[HSE06] ordered Mg0.5Zn1.5Y (P-3m1), Sr-for-Y substitution (site 3 of 3), substituted fraction x = 1/12: substitution energy = 1.0 eV
[rVV10] ScAsS3 (Pnma), Bi-for-As substitution, substituted fraction x = 1/8: substitution energy = -0.7 eV